Computed values

Crystal  Space group  System  Theory  Remark  Result  experimental value
orthorhombic Cu2GeSe3  Imm2  axes a < c < b  r²SCAN  -  cell parameter a 3.987 Å; b-axis lattice constant 11.725 Å; c-axis length 5.537 Å  a = 5.589, c = 5.485 Å (298 K, on the paper's own axes)
Pca2₁ ZrO2 with 6.25% Al on cation sites and compensating vacancies on 1.56% of O sites, dopants filling adjacent cation planes perpendicular to the b axis in turn  -  relaxed lattice, Zr30Al2O63 simulation cell  LDA  not checked against measurements  a-axis lattice constant 5.201 Å; unit-cell parameter b 5.006 Å; unit-cell parameter c 5.033 Å  -
lanthanum- and gadolinium-doped Pca2_1 HfO2 with the two dopants on 6.25% and 6.25% of the cation sites respectively and 3.12% of the O sites vacant for charge compensation  -  relaxed lattice parameters and positions (zero stress), one Hf28La2Gd2O62 SQS, no configurational averaging  r²SCAN  not checked against measurements  a-axis lattice constant 5.260 Å; unit-cell parameter b 5.104 Å; unit-cell parameter c 5.149 Å  -
orthorhombic Pt3Ge2  Cmcm  b > c > a  r²SCAN  -  cell parameter a 3.488 Å; b-axis lattice constant 12.224 Å; c-axis length 7.596 Å  -
Zn/Ta co-substituted wurtzite AlN with cation-site fractions of 33.3% Zn and 16.7% Ta  -  relaxed lattice parameters and positions (zero stress), one Al24Zn16Ta8N48 SQS, no configurational averaging  r2SCAN+rVV10  not checked against measurements  a-axis lattice constant 3.227 Å; unit-cell parameter c 5.056 Å  -
rock salt AlN with Ca on 25% of the cation sites and Ti on 25% of the cation sites  -  stress-free, one quasi-random Al24Ca12Ti12N48 cell  LDA  not checked against measurements  a-axis lattice constant 4.280 Å  -
w-Al0.75Sc0.25N:Ga with Ga at 25% of cation sites  -  relaxed lattice parameters and positions (zero stress), one Al24Sc12Ga12N48 SQS, no configurational averaging  r2SCAN+rVV10  -  a-axis lattice constant 3.232 Å; unit-cell parameter c 5.076 Å  -
Ce-doped rutile TiO2 (2 Ce replacing Ti in 8 formula units)  -  stress-free P1 structure, single quasirandom configuration, undistorted rutile axes chosen so that a ≤ b  GGA-PBEsol  not checked against measurements; the rutile cell is partly reconstructed  a-axis lattice constant 4.680 Å; b lattice parameter 4.757 Å; c-axis length 3.102 Å; V_cell/Z 34.51 Å³; maximum lattice angle deviation from 90° 1.2 deg  -